r²SCAN+rVV10 run on Ca3CoO (Pm-3m, #221) (remark: doubtful) finished: net magnetic moment μ = 0.15 μB per atom